Simulation summary

[r2SCAN meta-GGA] Li4Gd3Pb4 intermetallic (Immm): electronic DOS at the Fermi energy = 0.22 per eV per atom